Within LDA, a neutral Ti vacancy defect in TiRhAl5 [P4/mmm, no. 123] (28-atom cell) is found to have an electronic density of states near the Fermi level (within about 0.4 eV) of 0.375 states/eV per atom.
Within r2SCAN, a (100)-oriented surface of Cd2Hg2ZnSe5 [I-4m2, no. 119] (6.4 Å film) is found to have a conduction band minimum below the vacuum level of 4.34 eV.